At the harmonic transition-state theory on rev-vdW-DF2 level, the reaction Si2H6* → 2 SiH3* on Rh(111) precovered with 2.5 Me-amd per nm² (1.57 nm² cell, Me-amd: N,N'-dimethylacetamidinate) (remark: this method missed its lab check on clean surfaces' barriers; it may split as it lands; the path may rise further; only an estimate, as no saddle converged; further bonds break past the saddle) shows a log10 k_f(200 °C) in s⁻¹ of 11.3, a log10 k_f(300 °C) in s⁻¹ of 11.3 and a log10 k_f(400 °C) in s⁻¹ of 11.4.
At the harmonic transition-state theory on rev-vdW-DF2 level, the reaction Ru(CH2CHCHCH2)(PhEt)* + O* → Ru(PhEt)* + CH2CHCHCH2O* on Ru(10-11) (PhEt: ethylbenzene) (remark: this method missed its lab check on barriers; an adsorbate's ring lies on the surface, and has nearly left its metal; the barrier may be far too high, as the path may not begin at the reactant's lowest pose; an earlier saddle may be higher) shows a log₁₀(k_1/s⁻¹), forward step, per site with θ = 1 for each adsorbed reactant, T = 200 °C of -10.7, a log₁₀(k_1/s⁻¹), forward step, per site with θ = 1 for each adsorbed reactant, T = 300 °C of -6.4 and a log₁₀(k_1/s⁻¹), forward step, per site with θ = 1 for each adsorbed reactant, T = 400 °C of -3.4.
According to harmonic transition-state theory on rev-vdW-DF2, adsorbed CH3OH splitting into adsorbed CH3 and OH on Ir(211) predosed with 1.6 (EtCp) per nm² (slab cell with a surface area of 1.82 nm²) (remark: this method missed its lab check on clean surfaces' barriers) has a log10 k_f(200 °C) in s⁻¹ of -1.1, a log10 k_f(300 °C) in s⁻¹ of 1.3, a log10 k_f(400 °C) in s⁻¹ of 3.0, a log10 of the reverse rate coefficient in s⁻¹ per surface site at 300 °C, for unit coverages of the reacting species of -9.3 and a log10 of the reactive uptake coefficient at 300 °C, excluding site blocking by the layer of -8.7.
According to harmonic transition-state theory on r2SCAN+rVV10//rev-vdW-DF2, HCOOH* → CHOH* + O* on Mo(110) already carrying 10.7 × 10¹⁴ CO/cm² (slab cell with a surface area of 1.12 nm²) (remark: the same calculation in rev-vdW-DF2 missed its lab check on clean surfaces' barriers) has a log10 k_f(200 °C) in s⁻¹ of 5.3, a log10 k_f(300 °C) in s⁻¹ of 6.6, a log10 k_f(400 °C) in s⁻¹ of 7.5 and a log10 of the reverse rate coefficient in s⁻¹ per surface site at 300 °C, for unit coverages of the reacting species of -0.1.